According to SevenNet-l3i5 (machine-learned potential), Ca₂Co₂Cu in Immm (remark: doubtful: it relaxed to a cell whose proportions differ from the given one's by over 8%) has a bulk modulus of 59 GPa.

According to DFT-r2SCAN, simple cubic Sn has a bulk modulus of 53 GPa. In experiments on Sn (β, I41/amd), the bulk modulus is 58.2 GPa (293 K).

According to DFT-PBEsol, MoNi₇ in P6̄m2 has a bulk modulus of 245 GPa.

According to PET-OMat-S (machine-learned potential), MoNi₂Cu in P4/mmm has a bulk modulus of 188 GPa.

According to MACE-MPA-0 (machine-learned potential), NaCd₂InS₄ in Cm has a bulk modulus of 41 GPa.

At the DFT-HSE06 level, CuCd₂GaTe₄ in I4̄2m shows a bulk modulus of 43 GPa.

According to PET-MAD-S 1.6 (machine-learned potential), Ag₂ZnGeSe₂Te₂ in P1 has a bulk modulus of 43 GPa.

According to MACE-MPA-0 (machine-learned potential), Ga4B3Sb7 in R3 has a bulk modulus of 63 GPa.

According to SevenNet-0 (machine-learned potential), Co2NiCu2 in R-3m has a bulk modulus of 207 GPa.

At the MACE-MPA-0 (machine-learned potential) level, ZrCrGaC in P3m1 shows a bulk modulus of 132 GPa.

At the PET-OMat-S (machine-learned potential) level, InAsS₃Se in P1 (constrained to the InPS₃Se lattice) shows a bulk modulus of 16 GPa.

At the DFT-PBEsol level, CsMg₃CdBi₃ in Pmm2 shows a bulk modulus of 23 GPa.

According to MACE-MPA-0 (machine-learned potential), WPdSi in Pnma (remark: doubtful: it relaxed to a cell whose proportions differ from the given one's by over 8%) has a bulk modulus of 254 GPa.

According to PET-OMat-S (machine-learned potential), NbAg₇ in Fm3̄m has a bulk modulus of 95 GPa.

According to PET-OMat-S (machine-learned potential), RuAl₂ in Fddd has a bulk modulus of 164 GPa.

At the PET-OMat-S (machine-learned potential) level, Cs₂NiIClBr₂ in Pm shows a bulk modulus of 8 GPa.

At the MACE-MPA-0 (machine-learned potential) level, YFeCd₅ in P4/mmm (remark: not the ground state) shows a bulk modulus of 53 GPa.

According to MACE-MPA-0 (machine-learned potential), SrNiPdInSi in Pma2 has a bulk modulus of 74 GPa.

According to SevenNet-l3i5 (machine-learned potential), TaNi5 in P-62m has a bulk modulus of 198 GPa.

According to MACE-MPA-0 (machine-learned potential), Pb₃SnS₄ in Cmmm (constrained to the Pb₃SnSe₄ lattice) has a bulk modulus of 31 GPa.

At the DFT-PBEsol level, Hg3STe2 in P3m1 shows a bulk modulus of 45 GPa.

At the DFT-r2SCAN level, Ni₂ZnSi₂ in C2/m shows a bulk modulus of 139 GPa.

At the DFT-PBEsol level, Pd₄NiAgIn₆ in I4/mmm shows a bulk modulus of 124 GPa.

According to PET-OMat-S (machine-learned potential), Ca2AuZn2 in Immm has a bulk modulus of 45 GPa.